| Formula | Symmetry | System | Functional | Electronic DOS in a window of about ±0.4 eV centered on the Fermi energy [states/eV per atom] |
|---|---|---|---|---|
| LaInAl | Pnma | Tl_In, 25% Tl substitution | r2SCAN+SOC | 0.632 |